- one Co atom on free-standing monolayer 1T-PtSe2 with one Pt vacancy, where it lands from above: r2SCAN+rVV10 (remark: the spin state depends on the k-mesh) Hirshfeld spin moment of Co 2.07 μ_B, total magnetisation 3 μ_B
- zincblende BP, Cr_B defect, uncharged, 3 unpaired e⁻: r2SCAN + T-matrix and Boltzmann transport (remark: this method missed its lab check; leaves out scattering by the defect's spin or reorientation; rough, as its electronic state depends on the k-points) phononic thermal conductivity at room temperature with 1 × 10¹⁷ defects per cubic centimeter 465 W/(m K), lattice component of the thermal conductivity at room temperature with 1 × 10¹⁸ defects per cm³ 422 W/(m K), phonon contribution to the thermal conductivity at room temperature with 1 × 10¹⁹ defects per cm³ 270 W/(m K), κph (T = 300 K, N_def = 1 × 10²⁰ cm⁻³) 92.8 W/(m K)
- NH3* + I* → NH2* + HI* step on the (100) surface of CoSi with mixed Co/Si termination: RPBE//rev-vdW-DF2 (remark: not checked against measurements) reaction energy at infinite separation of the adsorbed species 1.13 eV
- amorphous ternary oxide containing indium and zinc in a mole ratio of 2 to 1, Zn atom (bonded to 4 O; 3.75 Å from the defect) at an O vacancy holding one H (charge +1; as H on metal; the missing O was bonded to 3 In and 1 Zn; nearest metals Zn at 2.2 Å, In at 2.2 Å, In at 2.3 Å, In at 2.3 Å and Zn at 3.4 Å): LAK on r2SCAN geometries (remark: such values missed their lab check; a learned potential made the glass) electric quadrupole interaction constant C_Q(⁶⁷Zn) 15.8 MHz